Simulation summary

A Ga atom (bonded to 4 O; 3.16 Å from the defect) at interstitial H (charge -1; as a hydroxyl; nearest metals Ga at 2.5 Å, Ga at 2.7 Å, In at 2.8 Å, Ga at 3.2 Å and Zn at 3.2 Å) in InGaZnO4 with an amorphous structure was studied in LAK on r²SCAN geometries (remark: such values missed their lab check; a learned potential made the glass; it may ionize in a larger cell; metals trap two of the electrons, and in HSE06 such forms are almost never as stable as charge +1; includes a lasting rearrangement of the glass), where its quadrupole coupling C_Q of ⁷¹Ga equals 21.0 MHz. CH3CNCH3* dissociation to CH3CNCH2* + H* on the NiSi(111) surface exposing both Ni and Si was studied in harmonic transition-state theory on r²SCAN+rVV10//rev-vdW-DF2 (remark: the same calculation in rev-vdW-DF2 missed its lab check on barriers; the surface itself rearranges), where its log10 of the forward rate constant in s⁻¹ (200 °C) equals 0.0, its log10 of the forward rate constant in s⁻¹ (300 °C) equals 2.0, its log10 of the forward rate constant in s⁻¹ (400 °C) equals 3.5 and its log10 of the backward rate constant in s⁻¹ (300 °C, per site at unit coverages) equals 1.8. Butyltrihydroxysilane adsorbed on amorphous Al2O3 with 7.2 OH per nm² (1.11 nm² cell) was studied in HSE06-D3(BJ)//r²SCAN+rVV10 (remark: not checked against measurements; one patch of a glass that a learned potential made; the slab has a lower form), where its molecular adsorption energy (negative if bound) equals -2.05 eV. An N atom (in C2H6N; bonded to 2 C, and to Ti of the surface) of the adsorbed product of the step SiMe3(NMe2) → SiMe3* + NMe2* on bare TiO2 rutile (110) surface (coverage 0.87 per nm²) was studied in r²SCAN+rVV10 (remark: the product may have lower forms), where its bond length N-C equals 1.45 Å, its bond length N-Ti (to the surface) equals 1.89 Å and its height above the adsorbate-free surface's top heavy atom equals 1.0 Å.